formula; symmetry; measured; theory; remark; formation energy per atom [eV atom⁻¹]
CsZnH3; Pm-3m; -; LAK; -; -0.03
tungsten trioxide (WO3); R-3c; WO3 (P21/c): formation enthalpy = -200.84 kcal/mol, or -2.1773 eV/atom (298 K); LDA; doubtful: it includes the strain energy of another functional's geometry; -2.48
UHg2; P6/mmm; formation enthalpy = -3.9 kcal/mol; PBEsol; -; 0.09
cubic lead zirconate; -; -; LDA; -; -2.68